Ti3Pd3Ga2B [Amm2] | PET-OMat-S (machine-learned potential) (remark: without LO-TO splitting) | maximum zone-center phonon frequency (no LO-TO splitting) 470 cm^-1
trigonal lithium zirconium nitride (Li₂ZrN₂) [No. 164], +3% uniaxial strain along [11-20] | DFT-PBEsol (remark: without LO-TO splitting) | maximum zone-center phonon frequency (no LO-TO splitting) 617 cm^-1
tetragonal Sn₂AlTaO₆ [No. 123] | MACE-MPA-0 (machine-learned potential) (remark: without LO-TO splitting) | maximum zone-center phonon frequency (no LO-TO splitting) 648 cm^-1
hcp aluminum, +3% shear strain between [1-100] and [11-20] | EAM (force field) (remark: without LO-TO splitting) | maximum zone-center phonon frequency (no LO-TO splitting) 290 cm^-1